First-principles data

Compound	Space group	Case	Functional	Remark	Result
polar o-phase of ZrO₂ (Pca2₁)	-	(101) film, equibiaxial strain -2%, single domain, long axis labelled 1, polarization axis labelled 3 with its sense taken from the fluorite parent	PBEsol	not checked against measurements	C44 87 GPa; C55 93 GPa; C66 133 GPa
low quartz (SiO₂)	-	osmium on the silicon site (Os_Si), net magnetization 1 μB (q = +1), 0 μB (q = 0)	HSE06	the spin is unsure; such energies were too low in their lab check	vertical optical emission energy, conduction band to defect, charge +1 before capture 3.52 eV; E_abs for electron photoemission to the conduction band from q = 0 (vertical) 5.78 eV; vertical photoluminescence energy for hole capture at charge 0 2.04 eV; vertical absorption energy for exciting a valence band electron to the defect at charge +1 4.30 eV
the reaction MoO2Cl* → MoOCl* + O* on Mo(110)	-	-	harmonic transition-state theory on RPBE//rev-vdW-DF2	-	log10 of the forward rate constant in s⁻¹ at 200 °C 9.6; log10 of the forward rate constant in s⁻¹ at 300 °C 10.2; log10 of the forward rate constant in s⁻¹ at 400 °C 10.6; log10 of the site-normalized backward rate constant in s⁻¹ at unit coverages, 300 °C 4.2
MeCp-precovered Ir(111) (1.9 ligands/nm²) with adsorbed HCHO	-	surface cell area 1.61 nm²	rev-vdW-DF2	-	net Bader charge of the adsorbate -0.55 e; change in work function due to adsorption 0.03 eV; highest harmonic vibrational frequency of the adsorbate 2883 cm^-1
surface reaction CHCHCHC* → CCHCHC* + H* on the Al-terminated γ-TiAl(110) surface	-	-	optB88-vdW//rev-vdW-DF2	the same calculation in rev-vdW-DF2 missed its lab check	activation energy (Ea) relative to the adsorbed reactant state 0.65 eV
amorphous HfO₂ with 6.7 OH groups/nm²	-	Si atom (bonded to O and 3 C) of intact adsorbed SiMe3(OMe), surface concentration Γ = 0.84 nm⁻²	HSE06 ΔSCF on r²SCAN+rVV10 geometries	not checked against measurements; one small patch, and a learned potential made the glass	core-level Si 2p3/2 binding-energy shift (relative to Si bonded to O and 3 C in gaseous SiMe3(OMe)) -0.40 eV
rhombohedral Al₂O₃	R3̄c, No. 167	corundum prototype, shear system (0001)[1̄100], all other strains free to relax	r2SCAN	past the first instability in r2SCAN	strain perpendicular to the slip plane at a shear strain of 21% 3.0 %; strain perpendicular to the slip plane at a shear strain of 22.8% 3.5 %; strain perpendicular to the slip plane at a shear strain of 24.5% 4.1 %
electron-attachment-induced fragmentation of vapor-phase IrHCl into IrCl⁻ and neutral H	-	-	ωB97M-V//ωB97X-D3(BJ)	not checked against measurements; a ground state's spin is unsure	Eth (thermochemical, 0 K) 1.07 eV